formula & space group & method & result \\
\hline
BaGeTeO6 & P312 & r2SCAN & 298 K rms displacement ⟨u_c²⟩^(1/2) of barium atoms 0.076 Å; rms vibrational amplitude of barium in a direction perpendicular to c at 298 K 0.099 Å; 298 K rms displacement ⟨u_c²⟩^(1/2) of germanium atoms 0.082 Å; rms vibrational amplitude of germanium in a direction perpendicular to c at 298 K 0.064 Å; 298 K rms displacement ⟨u_c²⟩^(1/2) of tellurium atoms 0.076 Å; rms vibrational amplitude of tellurium in a direction perpendicular to c at 298 K 0.060 Å \\
hexagonal GaMnLa$_3$Se$_7$ & P6$_3$ & r2SCAN+rVV10 & 298 K rms displacement ⟨u_c²⟩^(1/2) of lanthanum atoms 0.108 Å; rms vibrational amplitude of lanthanum in a direction perpendicular to c at 298 K 0.095 Å; 298 K rms displacement ⟨u_c²⟩^(1/2) of manganese atoms 0.107 Å; rms vibrational amplitude of manganese in a direction perpendicular to c at 298 K 0.109 Å; 298 K rms displacement ⟨u_c²⟩^(1/2) of gallium atoms 0.088 Å; rms vibrational amplitude of gallium in a direction perpendicular to c at 298 K 0.105 Å \\
D011 Al$_3$Ni & - & r2SCAN & √⟨u_a²⟩ of Ni at 298 K 0.068 Å; √⟨u_b²⟩ of Ni at 298 K 0.064 Å; 298 K rms displacement ⟨u_c²⟩^(1/2) of nickel atoms 0.075 Å; √⟨u_a²⟩ of Al at 298 K 0.085 Å; √⟨u_b²⟩ of Al at 298 K 0.084 Å; 298 K rms displacement ⟨u_c²⟩^(1/2) of aluminum atoms 0.083 Å \\
Ca2RuO4 & P21/c & r2SCAN & √⟨u_a²⟩ of O at 298 K 0.092 Å; √⟨u_b²⟩ of O at 298 K 0.092 Å; 298 K rms displacement ⟨u_c²⟩^(1/2) of oxygen atoms 0.099 Å \\
Na2ZnO2 & P21/c & r2SCAN & √⟨u_a²⟩ of O at 298 K 0.103 Å; √⟨u_b²⟩ of O at 298 K 0.095 Å; 298 K rms displacement ⟨u_c²⟩^(1/2) of oxygen atoms 0.098 Å \\
HfZr2Se6 & P-3m1 & r2SCAN+rVV10 & 298 K rms displacement ⟨u_c²⟩^(1/2) of hafnium atoms 0.108 Å; rms vibrational amplitude of hafnium in a direction perpendicular to c at 298 K 0.079 Å; 298 K rms displacement ⟨u_c²⟩^(1/2) of zirconium atoms 0.114 Å; rms vibrational amplitude of zirconium in a direction perpendicular to c at 298 K 0.081 Å; 298 K rms displacement ⟨u_c²⟩^(1/2) of selenium atoms 0.087 Å; rms vibrational amplitude of selenium in a direction perpendicular to c at 298 K 0.083 Å \\
orthorhombic MnDy$_2$BaO$_5$ & Pnma & r2SCAN+U & √⟨u_a²⟩ of Mn at 298 K 0.073 Å; √⟨u_b²⟩ of Mn at 298 K 0.070 Å; 298 K rms displacement ⟨u_c²⟩^(1/2) of manganese atoms 0.066 Å; √⟨u_a²⟩ of O at 298 K 0.084 Å; √⟨u_b²⟩ of O at 298 K 0.087 Å; 298 K rms displacement ⟨u_c²⟩^(1/2) of oxygen atoms 0.089 Å \\
monoclinic ZnBa$_2$O$_3$ & C2/c & r2SCAN & √⟨u_a²⟩ of O at 298 K 0.116 Å; √⟨u_b²⟩ of O at 298 K 0.103 Å; 298 K rms displacement ⟨u_c²⟩^(1/2) of oxygen atoms 0.096 Å \\
Ba(ClO3)2·H2O & C2/c & r2SCAN & √⟨u_a²⟩ of Ba at 298 K 0.118 Å; √⟨u_b²⟩ of Ba at 298 K 0.117 Å; 298 K rms displacement ⟨u_c²⟩^(1/2) of barium atoms 0.111 Å; √⟨u_a²⟩ of H at 298 K 0.246 Å; √⟨u_b²⟩ of H at 298 K 0.190 Å; 298 K rms displacement ⟨u_c²⟩^(1/2) of hydrogen atoms 0.199 Å \\
rhombohedral PdMgF$_6$ & R-3 & r2SCAN & 298 K rms displacement ⟨u_c²⟩^(1/2) of magnesium atoms 0.086 Å; rms vibrational amplitude of magnesium in a direction perpendicular to c at 298 K 0.092 Å; 298 K rms displacement ⟨u_c²⟩^(1/2) of palladium atoms 0.073 Å; rms vibrational amplitude of palladium in a direction perpendicular to c at 298 K 0.078 Å; 298 K rms displacement ⟨u_c²⟩^(1/2) of fluorine atoms 0.112 Å; rms vibrational amplitude of fluorine in a direction perpendicular to c at 298 K 0.107 Å \\
Na2Zn(SeO4)2·2H2O & P-1 & r2SCAN & √⟨u_a²⟩ of H at 298 K 0.178 Å; √⟨u_b²⟩ of H at 298 K 0.175 Å; 298 K rms displacement ⟨u_c²⟩^(1/2) of hydrogen atoms 0.154 Å; √⟨u_a²⟩ of Se at 298 K 0.087 Å; √⟨u_b²⟩ of Se at 298 K 0.095 Å; 298 K rms displacement ⟨u_c²⟩^(1/2) of selenium atoms 0.092 Å \\
Y2MoO5 & Pnma & r2SCAN+U & √⟨u_a²⟩ of Y at 298 K 0.061 Å; √⟨u_b²⟩ of Y at 298 K 0.056 Å; 298 K rms displacement ⟨u_c²⟩^(1/2) of yttrium atoms 0.060 Å; √⟨u_a²⟩ of Mo at 298 K 0.049 Å; √⟨u_b²⟩ of Mo at 298 K 0.046 Å; 298 K rms displacement ⟨u_c²⟩^(1/2) of molybdenum atoms 0.050 Å \\
CaBe2Ge2-type Ni$_2$LaAs$_2$ & - & r2SCAN & 298 K rms displacement ⟨u_c²⟩^(1/2) of lanthanum atoms 0.078 Å; rms vibrational amplitude of lanthanum in a direction perpendicular to c at 298 K 0.074 Å; 298 K rms displacement ⟨u_c²⟩^(1/2) of nickel atoms 0.082 Å; rms vibrational amplitude of nickel in a direction perpendicular to c at 298 K 0.115 Å; 298 K rms displacement ⟨u_c²⟩^(1/2) of arsenic atoms 0.076 Å; rms vibrational amplitude of arsenic in a direction perpendicular to c at 298 K 0.080 Å \\
rhombohedral NiAg$_2$O$_2$ & R-3m & r2SCAN+U & 298 K rms displacement ⟨u_c²⟩^(1/2) of silver atoms 0.087 Å; rms vibrational amplitude of silver in a direction perpendicular to c at 298 K 0.099 Å; 298 K rms displacement ⟨u_c²⟩^(1/2) of nickel atoms 0.080 Å; rms vibrational amplitude of nickel in a direction perpendicular to c at 298 K 0.068 Å; 298 K rms displacement ⟨u_c²⟩^(1/2) of oxygen atoms 0.112 Å; rms vibrational amplitude of oxygen in a direction perpendicular to c at 298 K 0.105 Å \\
tetragonal BeP$_2$ & P4$_1$2$_1$2 & r2SCAN & 298 K rms displacement ⟨u_c²⟩^(1/2) of beryllium atoms 0.082 Å; rms vibrational amplitude of beryllium in a direction perpendicular to c at 298 K 0.084 Å; 298 K rms displacement ⟨u_c²⟩^(1/2) of phosphorus atoms 0.073 Å; rms vibrational amplitude of phosphorus in a direction perpendicular to c at 298 K 0.070 Å \\
tetragonal MnAgLiI$_4$ & I-4 & r2SCAN+U+rVV10 & 298 K rms displacement ⟨u_c²⟩^(1/2) of lithium atoms 0.202 Å; rms vibrational amplitude of lithium in a direction perpendicular to c at 298 K 0.211 Å; 298 K rms displacement ⟨u_c²⟩^(1/2) of silver atoms 0.227 Å; rms vibrational amplitude of silver in a direction perpendicular to c at 298 K 0.227 Å; 298 K rms displacement ⟨u_c²⟩^(1/2) of manganese atoms 0.176 Å; rms vibrational amplitude of manganese in a direction perpendicular to c at 298 K 0.188 Å \\
monoclinic CrInCoS$_3$ & P2$_1$/m & r2SCAN & √⟨u_a²⟩ of Cr at 298 K 0.096 Å; √⟨u_b²⟩ of Cr at 298 K 0.080 Å; 298 K rms displacement ⟨u_c²⟩^(1/2) of chromium atoms 0.089 Å; √⟨u_a²⟩ of S at 298 K 0.101 Å; √⟨u_b²⟩ of S at 298 K 0.092 Å; 298 K rms displacement ⟨u_c²⟩^(1/2) of sulfur atoms 0.099 Å \\
orthorhombic SnZnMgO$_4$ & Imma & r2SCAN & √⟨u_a²⟩ of Mg at 298 K 0.071 Å; √⟨u_b²⟩ of Mg at 298 K 0.073 Å; 298 K rms displacement ⟨u_c²⟩^(1/2) of magnesium atoms 0.072 Å; √⟨u_a²⟩ of Zn at 298 K 0.077 Å; √⟨u_b²⟩ of Zn at 298 K 0.072 Å; 298 K rms displacement ⟨u_c²⟩^(1/2) of zinc atoms 0.073 Å \\
orthorhombic K$_2$O$_2$ & Cmce & r2SCAN & √⟨u_a²⟩ of K at 298 K 0.125 Å; √⟨u_b²⟩ of K at 298 K 0.123 Å; 298 K rms displacement ⟨u_c²⟩^(1/2) of potassium atoms 0.129 Å; √⟨u_a²⟩ of O at 298 K 0.130 Å; √⟨u_b²⟩ of O at 298 K 0.114 Å; 298 K rms displacement ⟨u_c²⟩^(1/2) of oxygen atoms 0.119 Å \\
monoclinic WLa$_2$BaO$_7$ & P2$_1$/c & r2SCAN & √⟨u_a²⟩ of W at 298 K 0.061 Å; √⟨u_b²⟩ of W at 298 K 0.063 Å; 298 K rms displacement ⟨u_c²⟩^(1/2) of tungsten atoms 0.064 Å; √⟨u_a²⟩ of O at 298 K 0.089 Å; √⟨u_b²⟩ of O at 298 K 0.096 Å; 298 K rms displacement ⟨u_c²⟩^(1/2) of oxygen atoms 0.090 Å \\
SrNiSn3 & I4mm & r2SCAN & 298 K rms displacement ⟨u_c²⟩^(1/2) of strontium atoms 0.116 Å; rms vibrational amplitude of strontium in a direction perpendicular to c at 298 K 0.114 Å; 298 K rms displacement ⟨u_c²⟩^(1/2) of nickel atoms 0.092 Å; rms vibrational amplitude of nickel in a direction perpendicular to c at 298 K 0.098 Å; 298 K rms displacement ⟨u_c²⟩^(1/2) of tin atoms 0.097 Å; rms vibrational amplitude of tin in a direction perpendicular to c at 298 K 0.099 Å \\
tetragonal Pd$_2$BiLiO$_4$ & P4/nmm & r2SCAN & 298 K rms displacement ⟨u_c²⟩^(1/2) of oxygen atoms 0.093 Å; rms vibrational amplitude of oxygen in a direction perpendicular to c at 298 K 0.082 Å \\
monoclinic Ta$_2$FeS$_6$ & Cm & r2SCAN+rVV10 & √⟨u_a²⟩ of Fe at 298 K 0.067 Å; √⟨u_b²⟩ of Fe at 298 K 0.069 Å; 298 K rms displacement ⟨u_c²⟩^(1/2) of iron atoms 0.085 Å; √⟨u_a²⟩ of Ta at 298 K 0.064 Å; √⟨u_b²⟩ of Ta at 298 K 0.065 Å; 298 K rms displacement ⟨u_c²⟩^(1/2) of tantalum atoms 0.093 Å \\
monoclinic CuZrF$_6$·4H$_2$O & P2$_1$/c & r2SCAN+rVV10 & √⟨u_a²⟩ of O at 298 K 0.153 Å; √⟨u_b²⟩ of O at 298 K 0.132 Å; 298 K rms displacement ⟨u_c²⟩^(1/2) of oxygen atoms 0.145 Å; √⟨u_a²⟩ of H at 298 K 0.218 Å; √⟨u_b²⟩ of H at 298 K 0.185 Å; 298 K rms displacement ⟨u_c²⟩^(1/2) of hydrogen atoms 0.182 Å \\
orthorhombic Gd$_3$SbO$_7$ & Cmcm & r2SCAN & √⟨u_a²⟩ of O at 298 K 0.094 Å; √⟨u_b²⟩ of O at 298 K 0.084 Å; 298 K rms displacement ⟨u_c²⟩^(1/2) of oxygen atoms 0.076 Å \\
tetragonal VCaF$_4$ & I4$_1$md & r2SCAN+U & 298 K rms displacement ⟨u_c²⟩^(1/2) of calcium atoms 0.085 Å; rms vibrational amplitude of calcium in a direction perpendicular to c at 298 K 0.106 Å; 298 K rms displacement ⟨u_c²⟩^(1/2) of vanadium atoms 0.077 Å; rms vibrational amplitude of vanadium in a direction perpendicular to c at 298 K 0.089 Å; 298 K rms displacement ⟨u_c²⟩^(1/2) of fluorine atoms 0.101 Å; rms vibrational amplitude of fluorine in a direction perpendicular to c at 298 K 0.133 Å \\
trigonal PtMnTeO$_6$ & P-31c & r2SCAN+U & 298 K rms displacement ⟨u_c²⟩^(1/2) of oxygen atoms 0.082 Å; rms vibrational amplitude of oxygen in a direction perpendicular to c at 298 K 0.074 Å \\
NiMnO2F2 & P2/c & r2SCAN+U & √⟨u_a²⟩ of Ni at 298 K 0.066 Å; √⟨u_b²⟩ of Ni at 298 K 0.065 Å; 298 K rms displacement ⟨u_c²⟩^(1/2) of nickel atoms 0.064 Å; √⟨u_a²⟩ of Mn at 298 K 0.060 Å; √⟨u_b²⟩ of Mn at 298 K 0.058 Å; 298 K rms displacement ⟨u_c²⟩^(1/2) of manganese atoms 0.053 Å \\
stannite SnCdCu$_2$Se$_4$ & I-42m & r2SCAN & 298 K rms displacement ⟨u_c²⟩^(1/2) of copper atoms 0.150 Å; rms vibrational amplitude of copper in a direction perpendicular to c at 298 K 0.139 Å; 298 K rms displacement ⟨u_c²⟩^(1/2) of cadmium atoms 0.136 Å; rms vibrational amplitude of cadmium in a direction perpendicular to c at 298 K 0.129 Å; 298 K rms displacement ⟨u_c²⟩^(1/2) of tin atoms 0.102 Å; rms vibrational amplitude of tin in a direction perpendicular to c at 298 K 0.104 Å \\
SmBr3 & Cmcm & r2SCAN+rVV10 & √⟨u_a²⟩ of Sm at 298 K 0.089 Å; √⟨u_b²⟩ of Sm at 298 K 0.133 Å; 298 K rms displacement ⟨u_c²⟩^(1/2) of samarium atoms 0.103 Å; √⟨u_a²⟩ of Br at 298 K 0.115 Å; √⟨u_b²⟩ of Br at 298 K 0.126 Å; 298 K rms displacement ⟨u_c²⟩^(1/2) of bromine atoms 0.115 Å \\
Li3AlF6 & Pna21 & r2SCAN & √⟨u_a²⟩ of F at 298 K 0.105 Å; √⟨u_b²⟩ of F at 298 K 0.101 Å; 298 K rms displacement ⟨u_c²⟩^(1/2) of fluorine atoms 0.094 Å \\
SrNiC2 & Amm2 & r2SCAN & √⟨u_a²⟩ of C at 298 K 0.092 Å; √⟨u_b²⟩ of C at 298 K 0.064 Å; 298 K rms displacement ⟨u_c²⟩^(1/2) of carbon atoms 0.074 Å \\